monoclinic C2F3La6N (space group C2/m); r2SCAN; permittivity at 633 nm (ε1): 0.61; permittivity at 633 nm (ε2): 3.2